DFT results

We ran r2SCAN-D4//ωB97X-D3(BJ) on the gas-phase dissociation Ti(OiPr)2 → Ti(OiPr) + OiPr (remark: not checked against measurements; a ground state's spin is unsure) and found that its D_0 is 4.90 eV.
When Ca-deficient perovskite CaTiO₃ with 1 Ca-site vacancy and 2 Ca-site Y per 8 f.u. (cell relaxed to zero stress, most favorable configuration found, in space group Pm, pseudocubic coordinate system with a ≤ b ≤ c) is calculated with r2SCAN+rVV10 (remark: this method missed its lab check; the perovskite cell's tilts and polarity may come from its cation order; the cell is polar, so this may be a frozen ferroelectric's response), the wavenumber of the soft transverse optical phonon polarised along a is 123 cm-1, the soft TO mode frequency for E ∥ b is 86 cm-1, the soft-mode frequency along the c axis is 158 cm-1, the ratio of the soft-mode dielectric strength to the ionic permittivity along a is 0.45, the Δε_soft/ε_ion along b is 0.56 and the relative contribution of the soft mode to the lattice dielectric constant along c is 0.14.
When gaseous Ni(NH2) (name: amidonickel) is calculated with PBE0-D3(BJ)//ωB97X-D3(BJ) (remark: not checked against measurements; a ground state's spin is unsure), the adiabatic electron affinity (EA_a) is 0.79 eV and the vertical photodetachment energy of the anion is 0.86 eV.
We ran r2SCAN with a full core hole on an O atom (neighbours Zn at 1.93 Å (which has 4 O), Zn at 1.98 Å (4 O), Zn at 2.05 Å (5 O), In at 2.09 Å (6 O)) in a-InZnO (In:Zn = 1:3) (quenched structure 1, no defects, broadening of 1 eV, energy axis shifted so the ZnO peak matches experiment) (remark: not checked against measurements; a learned potential made the glass) and found that its peak absorption cross section at the oxygen K edge (1st peak out of 3) is 0.82 Mb, its X-ray absorption cross-section σ at the 2nd of 3 O K-edge peaks is 0.92 Mb and its σ_abs at the 3rd of 3 O K-edge peaks is 0.40 Mb.
We ran rev-vdW-DF2 on the reaction CH2CCHCHCHCHCC* → CH2CCHCH* + CHCHCC* on Si-terminated PtSi(011) (axes b < a < c) (remark: not checked against measurements) and found that its ΔE of reaction with adsorbates at infinite separation is -0.12 eV.
We ran HSE06 on a pair made of interstitial H and a substitutional Al atom (Hᵢ–Al_C) in cubic diamond (carbon) (lowest-energy configuration for each charge state) and found that its lowest principal elastic dipole moment at charge 0 (positive sign: defect expands the lattice) is 25.2 eV, its median of the three elastic dipole tensor eigenvalues for the defect with charge 0 (positive when the crystal tends to expand) is 39.8 eV and its maximum eigenvalue of the elastic dipole tensor P_ij for q = 0 (positive = expansive) is 41.6 eV.
We ran optB88-vdW//rev-vdW-DF2 on HI* + O* → OH* + I* on Ru(0001) predosed to 11.8 O per nm² (surface cell area 1.02 nm²) (remark: the same calculation in rev-vdW-DF2 missed its lab check on clean surfaces' barriers) and found that its energy barrier measured from the isolated adsorbed reactants is 0.33 eV, its reverse E_a relative to isolated adsorbed products is 1.47 eV and its transition-state energy relative to that on the clean surface, both referenced to the gas phase is 1.72 eV.
When an O atom (bonded to 3 Hf at 2.03 to 2.29 Å; 2.2 Å into the amorphous HfO2 from the interface) in a stack of HfO2 on In-terminated InP(001) is calculated with HSE06 (remark: one small model of the interface), the IAO partial charge on O in the ground state is -0.81 e.
When the first transition state in the aqueous cleavage of the Si-Ge bond of Si(GeH3)(OH)2-GeH3 (a cluster model of SiGe) by F⁻ with NH4⁺ (3 further explicit waters, etchant at 1 mol/L, its parts already together, associative path; at this point: Si-F forms) is calculated with B3LYP-D4/C-PCM, the r(Si–Ge_leaving) is 2.438 angstrom, the abs(ν_imag) is 120 cm-1, the bond-forming Si–F distance is 2.098 angstrom and the entering group–reaction centre–leaving group angle is 176 degrees.
When C on Si's site next to interstitial H in diamond cubic Si (space group Fd-3m) (net spin 1 μB at charge 0 and 0 μB at charge -1) is calculated with r2SCAN (remark: one charge would lose its carrier to a band), the total mass-weighted distortion ΔQ (0/-1) is 1.07 amu^½ Å and the maximum ionic displacement between the 0 and -1 charge states is 0.14 angstrom.
We ran ωB97M(2)//PBE0-D3(BJ) on the gas-phase reaction YCp2(iBu) → YCp2 + iBu (remark: not checked against measurements) and found that its bond strength as the dissociation enthalpy at T = 298 K is 286.0 kJ mol⁻¹.
When an M-phase (P21/c) Hf₀.₅Zr₀.₅O₂ (110) film with 7 layers of metal ions and vacuum on both sides (Hf and Zr ordered on alternating planes, unpassivated) is calculated with one-shot HSE06 on r2SCAN+rVV10 orbitals and geometries (remark: not checked against measurements), the surface energy (mean of both faces) is 1.62 J/m2, the total energy relative to the bulk m-phase (P21/c) is 552.1 meV per cation and the parent bulk phase energy with the monoclinic (P21/c) bulk set to zero is 0.1 meV per cation.
We ran HISS on interstitial H near SiO₂ on Si-strained Si₀.₇₅Ge₀.₂₅(001) (1.9 Å into the amorphous SiO2 from interface 2, bonded to 1 O at charge +1, bonded to 1 Si at charge -1, Fermi level at the VBM of Si0.75Ge0.25, against H2 molecules) (remark: one site in one model; a lower state of another sort isn't counted; the H stays a proton, with its electrons on the stack's own atoms; not checked against measurements) and found that its formation energy for a defect charge of 0 is 1.57 eV.
We ran LDA on wurtzite AlN with 33.3% La on the cation sublattice ((0001) layer biaxially strained by +3%, one Al₃₂La₁₆N₄₈ quasirandom cell, no configurational averaging) (remark: not checked against measurements) and found that its static dielectric tensor component ε_11 = ε_22 at constant strain (3 ∥ c) is 17.30 and its static dielectric constant along c at fixed strain is 19.39.
We ran PBEsol on rescaled r2SCAN geometries on a freestanding 4.95 nm (111) film of scandium trialuminide (Al₃Sc) (space group Pm3̄m) (thickness 21 ML, temperature 300 K, current direction [101̄]) (remark: not checked against measurements) and found that its ballistic Landauer conductance per unit width at μ − E_F = -0.2 eV is 28.1 G₀/nm, its ballistic Landauer conductance per unit width at μ − E_F = -0.1 eV is 27.0 G₀/nm, its ballistic Landauer conductance per unit width at μ − E_F = +0.1 eV is 25.0 G₀/nm and its ballistic Landauer conductance per unit width at μ − E_F = +0.2 eV is 24.9 G₀/nm.
When substitutional vanadium on the Al site in sapphire (aluminum oxide) (defect density 1e20 cm-3, -1 charge state, 3 unpaired spins, electron-phonon scattering not included) is calculated with r2SCAN + T-matrix and Boltzmann transport (remark: this method missed its lab check on dopants that give free carriers; the defect's scattering is probably a little low; leaves out scattering by the defect's spin or reorientation), the average defect scattering rate of 2 THz phonons from the force-constant difference alone is 0.17 ns⁻¹, the average defect scattering rate of 3 THz phonons from the force-constant difference alone is 0.91 ns⁻¹, the average defect scattering rate of 4 THz phonons from the force-constant difference alone is 3.0 ns⁻¹, the average defect scattering rate of 6 THz phonons from the force-constant difference alone is 19 ns⁻¹, the average defect scattering rate of 8 THz phonons from the force-constant difference alone is 45 ns⁻¹ and the average defect scattering rate of 12 THz phonons from the force-constant difference alone is 93 ns⁻¹.
When the reaction CH3CCH2* → CH2CCH2* + H* on Ni/Si-terminated NiSi(111) is calculated with rev-vdW-DF2 (remark: this method missed its lab check), the E_TS − E_IS, with the adsorbed reactant as initial state is 1.58 eV.
We ran optB88-vdW//rev-vdW-DF2 on CH₃C(CH₂)CH₃* → CH₃C(CH)CH₃* + H* on Cu(111) (remark: the same calculation in rev-vdW-DF2 missed its lab check) and found that its E_TS − E_IS, with the adsorbed reactant as initial state is 1.64 eV and its transition-state level on the energy profile, with the gas-phase reactant as zero is 1.04 eV.
When water-induced Ge–Sn bond scission in aqueous GeH₃-SnH₃ (a molecular model of GeSn) (direct reaction in pure water with 3 more waters included explicitly, no intermediate adduct) is calculated with DLPNO-CCSD(T)/CBS//B3LYP-D4 plus ωB97M-V/SMD solvation (remark: this method missed its lab check; no saddle was found, so a constrained structure stands in for it; a structure keeps a stray imaginary mode), the Gibbs free energy of the first transition state (Ge-O bond formation and Ge-Sn bond cleavage) relative to the separated reactants at 25 °C is 149.1 kJ mol⁻¹.
When a-In-Ga-O (In:Ga = 3:1) containing an O_i defect (charge -2, as an oxide ion, with O bonded to Ga at 1.86 Å, Ga at 1.92 Å, In at 2.16 Å) is calculated with r2SCAN (remark: a learned potential made the glass), the highest local vibrational mode frequency of the defect (harmonic, frozen host) is 578 cm-1 and the net charge on that O (Bader partitioning) is -1.31 e.
We ran ωB97M-V/C-PCM//B3LYP-D4 on the aqueous cleavage of the Ge-Ge bond of Ge(GeH3)(OH)2-GeH3 (a cluster model of germanium) by H3PO4 (3 further explicit waters, etchant at 1 mol/L, an alternative to the lowest path found, direct path with no adduct) (remark: this method missed its lab check; ωB97M-V's barriers for Ge and SiGe are far above those from measured etch rates) and found that its overall free-energy barrier ΔG‡ (25 °C, largest climb from the reactants or any earlier minimum) is 138.9 kJ mol⁻¹.
We ran r2SCAN on O-vacancy defect near the interface of an amorphous HfO₂ film on amorphous InGa₃Zn₂O₈ (with the Fermi level at the a-InGa₃Zn₂O₈ VBM and O₂ molecules as reference state, 4.0 Å into a-InGa₃Zn₂O₈ from interface 2, bonds to 1 gallium and 3 indium) (remark: one site in one model; includes a wider rearrangement of the stack; not converged with the cell's size; a lower structure may be missing; not checked against measurements) and found that its formation energy for a defect charge of +2 is -0.88 eV.
We ran rev-vdW-DF2 on the decomposition of C₂H₄* to CH₂CH* + H* over Al/Ni-terminated NiAl(110) in the presence of coadsorbed Al(CH₃) (6.4 nm⁻²) (surface cell area 0.94 nm²) (remark: not checked against measurements; the layer rearranges into a higher form than its reference, and a lower one may exist) and found that its ΔE of reaction with adsorbates at infinite separation is 0.71 eV.
When Mo(111) with adsorbed Al(CH₃)F₂ is calculated with detailed balance with unit sticking on r2SCAN+rVV10//rev-vdW-DF2 (remark: the same calculation in rev-vdW-DF2 missed its lab check on binding energies), the log₁₀ of the desorption rate coefficient in s⁻¹ at 200 °C is -19.7, the log₁₀ of the desorption rate coefficient in s⁻¹ at 300 °C is -13.2 and the log₁₀ of the desorption rate coefficient in s⁻¹ at 400 °C is -8.6.
When a Ga atom (neighbours O at 1.82, 1.87 and 1.88 Å; nearest metal Zn at 2.85 Å; 1.79 Å from the defect) with the most spin in its sphere at an O vacancy (charge +1; the missing O was bonded to 1 Ga and 2 Zn; nearest metals Zn at 1.4 Å, Ga at 1.8 Å, Zn at 3.0 Å, Zn at 3.3 Å and Ga at 3.4 Å) in amorphous Ga-Zn oxide (Ga:Zn = 1:2) is calculated with r2SCAN (remark: not checked against measurements; a learned potential made the glass; this method's Ga and In couplings were 30 to 70% too small in two measured radicals; the isotropic part lacks core polarization; this form is never the stable one in HSE06), the isotropic ⁶⁹Ga hyperfine interaction A_iso is 1884 MHz, the ⁶⁹Ga hyperfine tensor principal component with the smallest absolute value is 1813 MHz, the principal ⁶⁹Ga hyperfine coupling constant of intermediate magnitude is 1814 MHz and the largest-magnitude principal value of the ⁶⁹Ga hyperfine tensor is 2025 MHz.
When Cl on O's site in amorphous In-Ga oxide (In:Ga = 2:1) is calculated with DD-PBE0 (remark: a learned potential made the glass; not checked against measurements; only 4 of 8 sites gave a value; the sites that gave a value needn't be typical), the SD over sites of the energy of incorporation from ½Cl₂ into an existing oxygen vacancy (charge 0 before, +1 after, Fermi level at the conduction band edge) is 0.65 eV and the SD over sites of the energy of incorporation from ½Cl₂ into an existing oxygen vacancy (charge +2 before, +1 after, Fermi level at the conduction band edge) is 0.23 eV.
We ran RPBE//rev-vdW-DF2 on the reaction TiF* → Ti* + F* on Si-terminated C54-TiSi2(111) precovered with 8.8 Si per nm² (1.36 nm² cell) (remark: the surface itself rearranges; no saddle was found on the path) and found that its E_max(proposed path) − E(adsorbed reactant) is 0.99 eV, its proposed-path peak energy vs. separately adsorbed products is 0.24 eV and its peak energy shift ΔE_peak vs. the clean surface (proposed path, gas-referenced energies) is -0.10 eV.
We ran RPBE + dilute-defect thermodynamics on zirconium disilicide (ZrSi₂) (space group Cmcm) (Zr excess of 0.2 at.%) (remark: the same calculation in r2SCAN missed its lab check on diffusion in compounds; a lower path may exist) and found that its c-axis effective activation energy for diffusion mediated by Zr vacancies at 300 °C, E_f + E_m is 7.98 eV, its effective activation energy for divacancy-mediated diffusion along the c axis at 300 °C (formation + migration) is 5.35 eV and its E_a,eff for Zr_i-mediated diffusion along [001] at 300 °C (formation + migration) is 4.29 eV.
We ran HSE06 on substitutional Cu on the In site (CuIn) in bixbyite indium(III) oxide (q = 0, S = 1, 6-coordinate In site, mean In–O distance 2.18 Å, near-S₆ symmetry) and found that its net spin magnetization summed over all Cu sites is 1.03 electrons, its net spin magnetization summed over all In sites is -0.01 electrons and its net spin magnetization summed over all O sites is 0.98 electrons.
When the gas-phase reaction Y(MeCp)3 + HF → Y(MeCp)2F + MeCpH is calculated with ωB97M-V, the imaginary frequency of the transition state (absolute value) is 810 cm-1, the transition-state F-H bond length (bond being broken) is 1.123 angstrom, the transition-state Y-C bond length (bond being broken) is 3.308 angstrom, the C-H distance of the forming bond at the TS is 1.462 angstrom and the Y-F distance of the forming bond at the TS is 2.272 angstrom.
We ran ωB97M-V//ωB97X-D3(BJ) on gaseous Mo(PF3)2⁻ (anion of: bis(trifluorophosphine)molybdenum) and found that its lowest-energy spin multiplicity is 2.
When antipolar orthorhombic (Pbca) Hf0.5Zr0.5O2 with Ca on 3.12% of the cation sites and compensating vacancies on 1.56% of the O sites (clamped to the polar phase's (111) plane at +3% biaxial strain, in its own lowest orientation, one quasi-random Zr16Hf15CaO63 cell) is calculated with HSE06 on r2SCAN+rVV10 geometries (remark: not checked against measurements), the highest occupied energy level vs. that of the ferroelectric Pca2_1 film, aligned on the anions is -0.05 eV and the CBM position referenced to the CBM of the polar Pca21 film, using anion alignment is 0.18 eV.